First-principles data

| Crystal | Symmetry | System | Method | Magnetic moment [μ_B/atom] |
|---|---|---|---|---|
| NbV2MoS6 | R3, rhombohedral | under biaxial strain of +1% in the (0001) plane | PBEsol | 0.07 |
| LiScFe2O4 | P4/mmm, tetragonal | - | PBE | 0.70 |
| CsMnMo2O8 | P-1, triclinic | - | PBE+U | 0.00 |
| Sr2Ni3O5 | Immm | - | PBE+U | 0.00 |